Simulation summary

formula, space group, system, functional, remark, ionization energy [eV], expt.
Ga3TeSeS, -, "substitutional aluminum impurity at the gallium site (next to 1 Ga and 3 Se) in a sheet, substitution level 1/18", r²SCAN, doubtful, 5.48, -
TiMnO4, P2/c, "(0 0 1) surface plane, 9.7 Å thick film", PBEsol, not the ground state, 6.23, -
GaNbO4, I4_1md, "(1 1 0) surface plane, 4.6 Å thick film", r2SCAN+rVV10, -, 8.22, -
RaZnPF, P4/nmm, "(1 0 0) surface plane, 8.3 Å thick film", HSE06, -, 4.00, -
BaIrAlO6, P312, "(11-20) surface plane, 5.1 Å thick film", r2SCAN+D3(BJ), -, 6.15, -
K2S3, Cmc2_1, "(1 0 0) surface plane, 10.8 Å thick film", HSE06, -, 5.29, -
In2Al3P3Sb2, R3m, "(11-20) surface plane, 8.3 Å thick film", HSE06, -, 5.35, -
δ-GaSe, P6_3mc, "free-standing 2D crystal, 2 monolayers", PBEsol+D3(BJ), -, 5.44, GaSe (phase not stated): ionisation energy 5.4 eV
Cd2HgS3, Cmc2_1, "(1 0 0) surface plane, 6.2 Å thick film", HSE06, -, 6.43, -
ZnTa2O6, P42/mnm, "(001) surface, 4.6 Å film", OFR2, -, 7.67, -
YAgS2, -, "(001)-oriented slab, film thickness ~12 Å, plane indexed on the ordered lattice, Se replacing the outermost S atoms", PBEsol, -, 5.59, -
K2HgTe2, C2/m, "(0 1 0) surface plane, 3.5 Å thick film", HSE06, -, 4.96, -
ScSeS, P-1, "(1 0 0) surface plane, 3.7 Å thick film", PBEsol, -, 5.08, -
ScAlO3, P2_1/m, "(0 1 0) surface plane, 6.5 Å thick film", PBEsol, -, 5.50, -
BaCaGe, Pnma, "(1 0 0) surface plane, 17.0 Å thick film", r²SCAN, -, 3.67, -
NiAs-type BaO, P6_3/mmc, "(11-20) surface plane, 15.0 Å thick film", r²SCAN, -, 2.12, BaO (Fm-3m): ionisation energy 5 eV (photoemission threshold)
K2HgSnSe4, I-42m, "(1 0 0) surface plane, 12.0 Å thick film", PBEsol, -, 5.62, -
KNaPdSe2, Cmc2_1, "(1 1 0) surface plane, 7.1 Å thick film", PBEsol, -, 3.77, -
Ge6SnTe8, R-3, "free-standing 2D crystal, layer number N = 1", r2SCAN+rVV10, -, 5.20, -
CuGa2AsSe2, Cmc2_1, "(0 1 0) surface plane, 10.3 Å thick film", HSEsol, -, 5.45, -
InGaSe2, Pmm2, "free-standing 2D crystal, layer number N = 1", vdW-DF2, -, 6.18, -
NaSr3Sb2H, Immm, "(0 1 0) surface plane, 12.2 Å thick film", HISS+SOC, -, 2.73, -
NaIrS2, P-3m1, "(10-10) surface plane, 6.3 Å thick film", PBEsol, -, 4.86, -
pyrite-type GeN2, -, "(0 0 1) surface plane, 4.7 Å thick film", N12, -, 4.95, -